LAK on r2SCAN geometries gives the 28 Ga atoms in amorphous phase of In-Ga-Zn-O with 2:2:1 cation stoichiometry (defect-free, melt-quenched sample 7) (remark: such values missed their lab check; a learned potential made the glass) a mean size of the quadrupole coupling C_Q of ⁷¹Ga (over all) of 16.2 MHz, a mean size of the quadrupole coupling C_Q of ⁷¹Ga (over the 18 bonded to 4 O) of 17.3 MHz and a mean size of the quadrupole coupling C_Q of ⁷¹Ga (over the 9 bonded to 5 O) of 15.2 MHz. DFT (r2SCAN) predicts that the 24 Ga atoms in a-InGaZnO4 (cooling rate 3 K/ps) (defect-free, melt-quenched sample 4) (remark: such values missed their lab check; a learned potential made the glass) has a mean size of the quadrupole coupling C_Q of ⁷¹Ga (over all) of 16.2 MHz, a mean size of the quadrupole coupling C_Q of ⁷¹Ga (over the 17 bonded to 4 O) of 16.9 MHz and a mean size of the quadrupole coupling C_Q of ⁷¹Ga (over the 7 bonded to 5 O) of 14.4 MHz. HSE06 on r2SCAN geometries gives the 16 Ga atoms in amorphous phase of In-Ga-Zn-O with 4:2:3 cation stoichiometry (defect-free, melt-quenched sample 2) (remark: such values missed their lab check; a learned potential made the glass) a mean size of the quadrupole coupling C_Q of ⁷¹Ga (over all) of 15.9 MHz, a mean size of the quadrupole coupling C_Q of ⁷¹Ga (over the 12 bonded to 4 O) of 15.4 MHz and a mean size of the quadrupole coupling C_Q of ⁷¹Ga (over the 4 bonded to 5 O) of 17.5 MHz. HSE06 on r2SCAN geometries gives the 60 Ga atoms in a-GaZnO (Ga:Zn = 5:1) (defect-free, melt-quenched sample 2) (remark: such values missed their lab check; a learned potential made the glass) a mean size of the quadrupole coupling C_Q of ⁷¹Ga (over all) of 17.4 MHz, a mean size of the quadrupole coupling C_Q of ⁷¹Ga (over the 39 bonded to 4 O) of 18.3 MHz and a mean size of the quadrupole coupling C_Q of ⁷¹Ga (over the 21 bonded to 5 O) of 15.8 MHz. r2SCAN with semicore states gives the 12 Ga atoms in amorphous In-Ga-Zn oxide (In:Ga:Zn = 3:1:2) (defect-free, quenched sample 3) (remark: such values missed their lab check; a learned potential made the glass) a mean size of the quadrupole coupling C_Q of ⁷¹Ga (over all) of 13.8 MHz and a mean size of the quadrupole coupling C_Q of ⁷¹Ga (over the 10 bonded to 4 O) of 13.9 MHz. LAK on r2SCAN geometries gives the 18 Ga atoms in amorphous phase of In-Ga-Zn-O with 2:1:1 cation stoichiometry (defect-free, melt-quenched sample 2) (remark: such values missed their lab check; a learned potential made the glass) a mean size of the quadrupole coupling C_Q of ⁷¹Ga (over all) of 15.8 MHz, a mean size of the quadrupole coupling C_Q of ⁷¹Ga (over the 12 bonded to 4 O) of 17.2 MHz and a mean size of the quadrupole coupling C_Q of ⁷¹Ga (over the 6 bonded to 5 O) of 13.1 MHz. LAK on r2SCAN geometries predicts that the 21 Ga atoms in amorphous In-Ga-Zn oxide (In:Ga:Zn = 1:3:6) (defect-free, quenched sample 4) (remark: such values missed their lab check; a learned potential made the glass) has a mean size of the quadrupole coupling C_Q of ⁷¹Ga (over all) of 15.2 MHz, a mean size of the quadrupole coupling C_Q of ⁷¹Ga (over the 16 bonded to 4 O) of 15.6 MHz and a mean size of the quadrupole coupling C_Q of ⁷¹Ga (over the 5 bonded to 5 O) of 13.9 MHz. LAK on r2SCAN geometries predicts that the 18 Ga atoms in a-InGaO (In:Ga = 3:1) (defect-free, melt-quenched sample 4) (remark: such values missed their lab check; a learned potential made the glass) has a mean size of the quadrupole coupling C_Q of ⁷¹Ga (over all) of 15.3 MHz, a mean size of the quadrupole coupling C_Q of ⁷¹Ga (over the 10 bonded to 4 O) of 15.3 MHz and a mean size of the quadrupole coupling C_Q of ⁷¹Ga (over the 7 bonded to 5 O) of 16.4 MHz. LAK on r2SCAN geometries predicts that the 14 Ga atoms in amorphous phase of In-Ga-Zn-O with 3:1:1 cation stoichiometry (defect-free, melt-quenched sample 4) (remark: such values missed their lab check; a learned potential made the glass) has a mean size of the quadrupole coupling C_Q of ⁷¹Ga (over all) of 20.0 MHz and a mean size of the quadrupole coupling C_Q of ⁷¹Ga (over the 12 bonded to 4 O) of 21.3 MHz.